DFT results

Crystal  Space group  System  Method  Remark  Result
CdI2-type MgI2  P-3m1  sheet, 3 layers  r2SCAN+D3(BJ)  -  cleavage energy 0.19 J/m²
Ge2SiC  R3m  -  SevenNet-l3i5 (machine-learned potential)  doubtful: it relaxed to a cell whose proportions differ from the given one's by over 8%  energy of formation 0.47 eV per atom
tetragonal GeSc2Te4  I-4m2, #119  (1 0 0)-oriented surface, slab thickness = 8.7 Å  HSE06  -  calculated smallest direct gap 1.157 eV
MgCdZn2O4  Amm2  Ag substituting for Cd, 1 in 4  HSE06@PBE  doubtful  calculated widest gap near the Fermi level 1.270 eV
orthorhombic PtK2S2  Immm, #71  (0 1 0)-oriented surface, slab thickness = 10.3 Å  PBE  -  electron affinity 3.77 eV
TaNb2N3  Amm2  -  PBEsol  -  energy of formation -1.37 eV per atom
LaNiSi  I41md  (110) surface, 4.4 Å film  PBEsol  doubtful: it includes the strain energy of another functional's geometry  surface energy 1.33 J/m²
Na4SeSO8  F222  neutral Na vacancy (site 2 of 2), 28-atom cell  r2SCAN  -  net spin moment of the cell 1 μB; largest spin moment on one atom 0.143 μB
monoclinic Al5Cu  P2/m, #10  (0 0 1)-oriented surface, slab thickness = 6.7 Å  LDA  -  surface energy 0.94 J/m²
Ga3AlN3P  Cm  (010) surface, 5.0 Å film  r2SCAN+rVV10  -  calculated smallest direct gap 1.682 eV
MnCoB4  Pmm2  (110) surface, 7.1 Å film  PBEsol  -  mean distance to the nearest neighbour 1.809 Å; distance between the film's outermost nuclei 5.352 Å; shortest distance between two atoms 1.681 Å
tetragonal ScLi5N2Te  P4/mmm, #123  Co dopant on a Sc site (Co_{Sc}), 1/4 substitution  LDA  -  density of states within about 0.4 eV of the Fermi level 0.178 states/eV per atom; spin polarisation near the Fermi level -17.36 %; net spin moment of the cell 3.642 μB; largest spin moment on one atom 2.034 μB